Calculated properties

YGa12 [Fm-3m]
functional: SCAN
remark: doubtful: it includes the strain energy of another functional's geometry
ΔHf: 0.01 eV atom⁻¹

Fe-Pd compound FePd7 [Fm-3m, no. 225], +1.5% biaxial strain in the (110) plane
functional: DFT-PBEsol
electronic density of states near the Fermi level (within about 0.2 eV): 1.339 states/eV per atom
spin polarisation near the Fermi level: -32.81 %
largest atomic spin magnetic moment: 3.315 μ_B
magnetocrystalline anisotropy per atom (positive favours an easy axis over an easy plane): 0.003 meV atom⁻¹
magnetocrystalline anisotropy constant K (K > 0 for an easy axis): 0.037 MJ/m³
orbital part of the moment on the most strongly magnetic element: 0.079 μ_B